We ran B3LYP-D4/C-PCM on the fourth transition state in the aqueous cleavage of the Si-O bond of Si(CH3)2(OH)-OH (a cluster model of a low-k organosilicate) by water (3 further explicit waters, in pure water, associative path; at this point: Si-O breaks and 3 H transfers) and found that its d(Si–O) for the bond to the leaving group is 1.853 Å and its magnitude of the imaginary frequency ν‡ is 290 cm-1.
We ran B3LYP-D4/C-PCM on the INT2 structure on the aqueous-phase pathway for Si–O scission of Si(OH)F2-OSi(OH)3 (a molecular model of SiO2) by the H2F3⁻ anion (3 further explicit waters, etchant at 1 mol/L, associative path; at this point: adduct) and found that its d(Si–O) for the bond to the leaving group is 1.614 Å.
When the first transition state in the wet etching of SiO2 by F⁻(aq), modeled as Si-O bond breaking in the Si(OSiH3)F2-OSiH3 cluster (1 further explicit water, etchant at 1 mol/L, associative path; at this point: Si-F forms) is calculated with B3LYP-D4/C-PCM, the d(Si–O) for the bond to the leaving group is 1.589 Å, the magnitude of the imaginary frequency ν‡ is 54 cm-1, the bond-forming Si–F distance is 3.147 Å and the attack angle relative to the bond to the leaving group is 76 degrees.
When the first reaction intermediate formed when the OH⁻ ion cleaves the Si-O bond of Si(OH)2F-OSiH3 (a model cluster for SiO2) in aqueous solution (6 further explicit waters, etchant at 1 mol/L, associative path; at this point: adduct) is calculated with B3LYP-D4/C-PCM, the d(Si–O) for the bond to the leaving group is 1.669 Å.
We ran B3LYP-D4/C-PCM on the second transition state in the aqueous cleavage of the Si-O bond of Si(CH3)(OH)2-OSi(OH)3 (a cluster model of a low-k organosilicate) by F⁻ with NH4⁺ (3 further explicit waters, etchant at 1 mol/L, its parts already together, associative path; at this point: Si-O breaks) and found that its d(Si–O) for the bond to the leaving group is 2.315 Å and its magnitude of the imaginary frequency ν‡ is 159 cm-1.
We ran B3LYP-D4/C-PCM on IM2 in aqueous acid hydrolysis (H3O⁺) of the Si–O bond of the SiO2 model cluster Si(OSiH3)(OH)2–OSiH3 (4 further explicit waters, etchant at 1 mol/L, associative path; at this point: adduct) and found that its d(Si–O) for the bond to the leaving group is 1.643 Å.
When the third transition state in the aqueous cleavage of the Si-O bond of Si(OH)F2-OSi(OH)3 (a cluster model of SiO2) by two HF (3 further explicit waters, etchant at 1 mol/L, its parts already together, associative path; at this point: Si-F forms and H transfer) is calculated with B3LYP-D4/C-PCM, the d(Si–O) for the bond to the leaving group is 1.666 Å, the magnitude of the imaginary frequency ν‡ is 106 cm-1, the bond-forming Si–F distance is 2.528 Å and the attack angle relative to the bond to the leaving group is 81 degrees.
When the first transition state in the aqueous cleavage of the Si-O bond of SiF3-OGa(OH)2(H2O) (a cluster model of a silicate of Ga) by water (3 further explicit waters, in pure water, associative path; at this point: Si-O forms and H transfer) is calculated with B3LYP-D4/C-PCM, the d(Si–O) for the bond to the leaving group is 1.606 Å, the magnitude of the imaginary frequency ν‡ is 610 cm-1, the bond-forming Si–O distance is 1.898 Å and the attack angle relative to the bond to the leaving group is 91 degrees.